First-principles data

1. electron ionization of gaseous AlH(SH) with neutral loss of AlH to leave SH⁺ and 2 free electrons: PBE0-D3(BJ)//ωB97X-D3(BJ) (remark: not checked against measurements) thermodynamic energy threshold E_thr at 0 K 13.13 eV